Calculated properties

r²SCAN+rVV10 and r²SCAN predicts that Ag2CdSiSe3S [Cm] has an average LO phonon energy of 24 meV. r²SCAN gives rock-salt CaO an average LO phonon energy of 70 meV. r²SCAN predicts that O4PbZr [I41md, tetragonal] has an average LO phonon energy of 67 meV. r²SCAN gives TaRhSn [F-43m] an average LO phonon energy of 31 meV. r²SCAN predicts that F6Ga3O6RbSe2 [P63mc, hexagonal] has an average LO phonon energy of 34 meV. r²SCAN predicts that Na3PS4 [I-43m, cubic] has an average LO phonon energy of 24 meV. r²SCAN+rVV10 and r²SCAN predicts that Mg2SeTe [Cm, monoclinic] has an average LO phonon energy of 39 meV. r²SCAN+rVV10 and r²SCAN gives CsS2Tm [P63/mmc, hexagonal] an average LO phonon energy of 34 meV. r²SCAN+rVV10 and r²SCAN predicts that Ag2Se2Sr [P-3m1, trigonal] has an average LO phonon energy of 21 meV. r²SCAN gives AuCuGa2O4 [P-6m2, hexagonal] an average LO phonon energy of 69 meV. r²SCAN gives Ag4CdS7Si2 [Cc, monoclinic] an average LO phonon energy of 26 meV. r²SCAN+rVV10 and r²SCAN gives Ba2S3Sr [P-3m1, trigonal] an average LO phonon energy of 33 meV.